DFT results

α-cristobalite SiO2(101) with 4.9 single silanols per nm², reaction O-BCl2* + H2O + H2O → O-BCl(OH)* + HCl + H2O (co-reactant's ligand exchange; following O-H* + BCl3 → O-BCl2* + HCl; the grafted B is bonded to one O of the surface), 1.63 nm² cell; ωB97M-V//r2SCAN+rVV10 (remark: not checked against measurements); pre-reaction co-adsorption energy of both molecules, negative for binding: -1.59 eV; energy of reaction between isolated reactants and isolated products: -0.52 eV; energy change from the separated reactants to the separated products, at the energetically preferred site found: -0.65 eV; energy of reaction from isolated reactants to adsorbed products, before any product desorbs: -1.38 eV; ΔE_des for release of both gas-phase products: 0.86 eV
amorphous InGaZnO4 with 6.9 OH per nm², reaction O-H* + O-ZnEt* → (O)2Zn* + C2H6 (later ligand exchange; following O-H* + ZnEt2 → O-ZnEt* + C2H6; the grafted Zn is bonded to two O of the surface), 1.16 nm² cell; rev-vdW-DF2//r2SCAN+rVV10 (remark: not checked against measurements; may be largely strain; one patch of a glass that a learned potential made); reaction energy including product desorption: 1.09 eV; ΔE_rxn (adsorbed products, before desorption): 0.82 eV; E_des of the gaseous product: 0.27 eV